{"compound": "SrSc₂S₂Se₂", "space_group": "Cccm, No. 66", "method": "MS2", "CBM effective mass [mₑ]": 0.94}
{"compound": "Mg₃Cd₃Se₂Te₄", "space_group": "P3m1, No. 156", "method": "LDA", "CBM effective mass [mₑ]": 0.11}
{"compound": "Ca₃PBr₃", "space_group": "Pm-3m, No. 221", "method": "PBEsol+D3(BJ)-ATM", "CBM effective mass [mₑ]": 0.36}
{"compound": "Zr₃Pt₃Ge₂C", "space_group": "I-4m2, No. 119", "method": "r²SCAN", "CBM effective mass [mₑ]": 0.16}